We ran r2SCAN+rVV10 on the band of the Si-H stretch of SiH2 bonded to two Si (the lower in wavenumber of 2 such; one mode per cell) at the reacting site before the step H* + H* → H2(g) (with one atom from each of two neighbouring top atoms that aren't dimerised (SiH-H and GeH-H); each site atom also has an outer H) on Si(001)-(2×1):H surface (2.4 nm² per periodic cell) and found that its bond length averaged over the stretching bonds is 1.493 Å and its bond-parallel Cartesian force constant k_∥ between the two bonded atoms is 15.9 eV/Å².
When the band of the Si-N stretch of NH2 bonded to Si (mixed with the motion of the slab's own bonds; 7 modes per cell) on α-cristobalite SiO₂(101) surface with 4.9 NH₂/nm² (1.6 nm² per periodic cell) is calculated with r2SCAN+rVV10 (remark: one of several forms of this termination), the bond length averaged over the stretching bonds is 1.707 Å, the bond-parallel Cartesian force constant k_∥ between the two bonded atoms is 22.6 eV/Å² and the portion of the band attributable to the stated motion is 69 %.